Computed values

AcHO2 [P21/m] / DFT (LDA) (remark: doubtful: it includes the strain energy of another functional's geometry) / enthalpy of formation: -2.86 eV per atom
CoInF6 [No. 148], neutral indium interstitial (In(i)), 32-atom cell / LDA+U (remark: doubtful: the cells may differ in a second way, such as a distortion that only some of them made, so their differences needn't come from the stated change) / N(E) within ~0.4 eV of E_F: 0.128 states/eV per atom
Zn2Cd4MgTe7 [No. 44], neutral tellurium interstitial (Te(i)), 28-atom cell, from the pure elements / DFT-HSE06 / E_f: 1.86 eV
Sr6Pt2Pd, (10-10) film, about 13 Å thick (on the ordered crystal's own axes), with Cu for the outermost Pt / DFT-PBEsol / workfunction: 2.74 eV
Fe3Li3Cs3AsS5 [No. 2], close pair / DFT-r2SCAN / net μ_spin per cell: 22 μ_B / largest local spin magnetic moment μ_spin: 3.394 μ_B / E_int of the pair (< 0 for attraction): -0.498 eV
WHf3C4 [No. 12], (010) surface, 8.0 Å film / HISS / calculated E_g: 0.00 eV
AgF2H [No. 166], (11-20) surface, 9.2 Å film / DFT-PBEsol / electron affinity: 4.10 eV
Ni6Mn5Fe [C2/m] / HSEsol (remark: doubtful: it includes the strain energy of another functional's geometry) / energy of mixing ΔE_mix (reference states: NiFe and NiMn, both in space group P2/m): 8.245 meV/atom
Pd4GeSi3 [No. 6], substitutional nickel impurity at the silicon site (NiSi) (site 3 of 3), 1 in 12 / DFT-HSE06 (remark: doubtful: it includes the strain energy of another functional's geometry) / substitution energy: 0.41 eV
In3Ga2As4Sb [Cm], (010) surface, 4.2 Å film / DFT (LDA) / calculated minimum direct band gap: 1.676 eV
dilanthanum triselenide [No. 167], substitutional phosphorus impurity at the selenium site (PSe), 16.7% P / TM / net μ_spin per cell: 1 μ_B / largest local spin magnetic moment μ_spin: 0.301 μ_B
SnIn5Ag2 [No. 8], (010) surface, 6.4 Å film / optPBE-vdW / calculated E_g: 0.00 eV
TaPO5 [No. 129] / DFT-r2SCAN / bulk elastic modulus: 150 GPa
stannite-type ZnCu2GeTe4, substitutional vanadium impurity at the germanium site, 1 in 5 / DFT-PBEsol / largest local spin magnetic moment μ_spin: 1.448 μ_B
Sn4MgSe5 [No. 12] / HISS / N(E) within ~0.4 eV of E_F: 0.033 states/eV per atom
Mo4Ti [No. 166], (10-11) surface, 11.0 Å film / DFT-r2SCAN / workfunction: 3.51 eV
Ca3STe2 [No. 194], (10-10) surface, 3.7 Å film / DFT-HSE06 / calculated E_g: 1.42 eV
MgPt3 [Cmmm], Ag substituting for Pt (next to 4 Mg and 8 Pt), 8.33% Ag / r²SCAN+SOC / N(E) within ~0.4 eV of E_F: 0.569 states/eV per atom
Be2LiNaP2 [No. 164] / DFT-PBEsol / enthalpy of formation: -0.50 eV per atom
Co2Fe2Ge, thin film exposing the (0001) face, about 12 Å thick (on the ordered crystal's own axes) / GAM / net magnetization: 1.72 Bohr magnetons per atom
Nb3Ti3Ge2Si [No. 189], (10-10) surface, 11.8 Å film / r²SCAN+SOC / N(E) within ~0.2 eV of E_F: 0.688 states/eV per atom
Pd3Co [No. 123], substitutional zinc impurity at the palladium site (ZnPd) (next to 12 Pd), 1 in 24 / DFT-PBEsol / N(E) within ~0.4 eV of E_F: 1.111 states/eV per atom / spin polarization near E_F: -45.82 % / largest local spin magnetic moment μ_spin: 2.055 μ_B
Zr3SSe4Te [No. 156] / GFN1-xTB (tight binding) (remark: doubtful: the average over energy may be far from the value at the Fermi level itself, and can even change the other way) / N(E) within ~0.4 eV of E_F: 1.391 states/eV per atom
ZnLa2BaO5 [No. 140], substitutional gold impurity at the zinc site (AuZn), 1 in 4 / r²SCAN+D3(BJ)-ATM / net μ_spin per cell: 1 μ_B / largest local spin magnetic moment μ_spin: 0.247 μ_B
AgCu6In [P-6m2], Mn substituting for Cu (site 1 of 2), 1 in 18 / DFT-r2SCAN / unit-cell parameter a: 5.365 angstrom / c-axis lattice parameter: 4.341 angstrom / average bond length at the dopant site (12 nearest neighbors): 2.693 angstrom / volume change per atom: 1.263 %
Ga4InCuSe8 [No. 111], neutral hydrogen interstitial (H(i)), 28-atom cell, from the pure elements / DFT-r2SCAN / E_f: 1.59 eV
Pt10GeSi4 [No. 2], substitutional arsenic impurity at the silicon site (AsSi) (site 2 of 2), 1 in 8 / r²SCAN+SOC / N(E) within ~0.4 eV of E_F: 0.248 states/eV per atom
Au2Pd5Te [No. 139], (100) surface, 10.2 Å film / DFT-PBEsol / calculated E_g: 0.00 eV
AuNbTa4 [No. 38] / DFT-HSE06 / calculated E_g: 0.00 eV
Ti3Ru2Cu [P4/mmm], (110) surface, 8.6 Å film / vdW-DF3-opt2 / N(E) within ~0.2 eV of E_F: 0.965 states/eV per atom
HgIn4Te3 [No. 13], (110) surface, 11.1 Å film / r²SCAN+D3(BJ)-ATM / N(E) within ~0.2 eV of E_F: 0.260 states/eV per atom
SnCeS4 [No. 123] / DFT-r2SCAN / average volume per atom: 23.0 Å3/atom